Computed values

N1 O1 Ta1 in C2/m, +1.5% shear strain between [100] and [010] | r2SCAN meta-GGA | ΔE vs. the undeformed cell 0.595 meV/atom | shearing stress 0.943 GPa
PbTaNbV2O11 in R3m, -1% biaxial strain in the (0001) plane | r2SCAN meta-GGA | ΔE vs. the undeformed cell 2.146 meV/atom | ⟨σ∥⟩ (tension positive) -2.065 GPa
As1 Ga1 In5 N5 in Cm, +2% biaxial strain in the (001) plane, other dimensions held | GFN1-xTB (tight binding) | ΔE vs. the undeformed cell 6.971 meV/atom | ⟨σ∥⟩ (tension positive) 3.025 GPa
stannite Cu2CdGeTe4, +1.5% shear strain between [110] and [001] | N12 | ΔE vs. the undeformed cell 0.533 meV/atom | shearing stress 0.414 GPa
C1 Co2 Mg1 Ru1 in P4/mmm, +3% biaxial strain in the (001) plane, other dimensions held | DFT (PBEsol) | ΔE vs. the undeformed cell 28.68 meV/atom | ⟨σ∥⟩ (tension positive) 12.77 GPa
wolframite InTaO4, +1.5% shear strain between [100] and [010] | MACE-MPA-0 (machine-learned potential) | ΔE vs. the undeformed cell 0.450 meV/atom | shearing stress 0.770 GPa
Cd1 Mg2 Se4 Sn1 in C2/m, +1.5% biaxial strain in the (010) plane, other dimensions held | PET-MAD-S 1.6 (machine-learned potential) | ΔE vs. the undeformed cell 4.428 meV/atom | ⟨σ∥⟩ (tension positive) 2.005 GPa
In1 Ru4 Zr5 in P4/mmm, +2.4% uniaxial strain along [100], other dimensions held | PET-OMAD-S (machine-learned potential) | ΔE vs. the undeformed cell 8.476 meV/atom | σ (uniaxial, tension positive) 6.182 GPa
Co3 Ni1 Pd2 Pt2 in I-4m2, +1.5% biaxial strain in the (100) plane | EAM (force field) | ΔE vs. the undeformed cell 3.314 meV/atom | ⟨σ∥⟩ (tension positive) 2.662 GPa
Ga1 In1 Mg1 O6 Zn2 in Pm, +0.5% biaxial strain in the (001) plane | PET-OMat-S (machine-learned potential) | ΔE vs. the undeformed cell 0.497 meV/atom | ⟨σ∥⟩ (tension positive) 1.310 GPa
BN in P-6m2, +1% uniaxial strain along [1-100] | r²SCAN+rVV10 | ΔE vs. the undeformed cell 2.303 meV/atom | σ (uniaxial, tension positive) 8.745 GPa
C14H4S12 in P-1, -1.2% biaxial strain in the (010) plane | rVV10 | ΔE vs. the undeformed cell 0.469 meV/atom | ⟨σ∥⟩ (tension positive) -0.433 GPa
Co1 Mn1 Ni3 Pt4 in Imm2, +1% biaxial strain in the (001) plane | MACE-MPA-0 (machine-learned potential) | ΔE vs. the undeformed cell 2.859 meV/atom | ⟨σ∥⟩ (tension positive) 3.347 GPa
P2-NaCoO2 in P63/mmc, +3% shear strain between [1-100] and [0001] | PET-OMAD-S+D3(BJ) (machine-learned potential) | ΔE vs. the undeformed cell 1.726 meV/atom | shearing stress 2.030 GPa
Ag1 Al5 Cu2 Ni2 in C2/m, +2.4% biaxial strain in the (010) plane, other dimensions held | r2SCAN meta-GGA (remark: doubtful) | ΔE vs. the undeformed cell 13.76 meV/atom
C18H14N2S4 in P2_1/c, +1% biaxial strain in the (100) plane | r²SCAN+D4 | ΔE vs. the undeformed cell 0.145 meV/atom | ⟨σ∥⟩ (tension positive) 0.198 GPa
Co2Al3 in P-3m1, +1% biaxial strain in the (11-20) plane | MACE-MPA-0 (machine-learned potential) | ΔE vs. the undeformed cell 2.266 meV/atom | ⟨σ∥⟩ (tension positive) 2.596 GPa
AlGaP2Te4Se4 in P1, +0.5% uniaxial strain along [100] | MACE-MPA-0 (machine-learned potential) | ΔE vs. the undeformed cell 0.072 meV/atom | σ (uniaxial, tension positive) 0.146 GPa
Au2 Mn1 Pt9 in P4/mmm, +1.5% biaxial strain in the (100) plane, other dimensions held | MACE-MPA-0 (machine-learned potential) | ΔE vs. the undeformed cell 9.470 meV/atom | ⟨σ∥⟩ (tension positive) 6.139 GPa
Hf2 S1 Se5 Sn1 in P3m1, -2% biaxial strain in the (0001) plane | PET-OMAD-S+D3(BJ) (machine-learned potential) | ΔE vs. the undeformed cell 7.998 meV/atom | ⟨σ∥⟩ (tension positive) -2.884 GPa
Cu2HfTe3 in C2/m, -1.2% uniaxial strain along [100] | BEEF-vdW | ΔE vs. the undeformed cell 0.873 meV/atom | σ (uniaxial, tension positive) -0.861 GPa
Cr1 Te2 in Pnnm, +1% biaxial strain in the (001) plane, other dimensions held | MACE-MPA-0 (machine-learned potential) (remark: not the ground state) | ΔE vs. the undeformed cell 2.202 meV/atom | ⟨σ∥⟩ (tension positive) 1.346 GPa
Co1 Ir2 Mo1 in Cmcm, +1.5% biaxial strain in the (001) plane | PET-OMAD-S (machine-learned potential) | ΔE vs. the undeformed cell 10.84 meV/atom | ⟨σ∥⟩ (tension positive) 8.475 GPa
Au2 V1 in Cmcm, -4.5% uniaxial strain along [100] | PET-OMat-S (machine-learned potential) (remark: doubtful) | ΔE vs. the undeformed cell 20.17 meV/atom | σ (uniaxial, tension positive) -9.439 GPa
ordered PbS0.25Se0.25Te0.5 in Imma, +4.5% shear strain between [010] and [001] | GFN1-xTB (tight binding) | ΔE vs. the undeformed cell 2.872 meV/atom | shearing stress 0.753 GPa
Ba1 Bi2 Zn2 in I4/mmm, +1.5% uniaxial strain along [110] | DFT (PBEsol) (remark: doubtful: the k-mesh, or the interpolation on it, may be too coarse) | ΔE vs. the undeformed cell 0.086 meV/atom | σ (uniaxial, tension positive) 0.160 GPa
L10 CoPt in P4/mmm, -2.25% biaxial strain in the (001) plane | OFR2 (remark: doubtful) | ΔE vs. the undeformed cell 19.38 meV/atom
Al1 Co1 Mn1 Pt1 in F-43m, -1% biaxial strain in the (110) plane | SevenNet-l3i5 (machine-learned potential) | ΔE vs. the undeformed cell 1.811 meV/atom | ⟨σ∥⟩ (tension positive) -2.202 GPa
Ag1 Cu1 Ge1 S3 in Cm, -0.75% biaxial strain in the (001) plane | DFT (PBEsol) | ΔE vs. the undeformed cell 0.636 meV/atom | ⟨σ∥⟩ (tension positive) -0.628 GPa
Mg2CdS2Te in Cmc21, +1.5% biaxial strain in the (001) plane | DFT (PBEsol) | ΔE vs. the undeformed cell 2.705 meV/atom | ⟨σ∥⟩ (tension positive) 1.150 GPa
Cd1 F1 O2 Sb1 in P2_1/m, +1% uniaxial strain along [010] | SevenNet-l3i5+D3(BJ) (machine-learned potential) | ΔE vs. the undeformed cell 0.410 meV/atom | σ (uniaxial, tension positive) 0.849 GPa
As1 In6 P4 Sb1 in P3m1, -1% biaxial strain in the (0001) plane | DFT (PBEsol) | ΔE vs. the undeformed cell 2.125 meV/atom | ⟨σ∥⟩ (tension positive) -1.256 GPa